{"compound": "Cd₇Mo₆C₄O₄", "space_group": "P-3m1", "method": "r²SCAN", "net magnetization [μ_B/atom]": 0.00}
{"compound": "Al₄ScN₅", "space_group": "R3m", "method": "r²SCAN", "volume [Å^3/atom]": 10.8}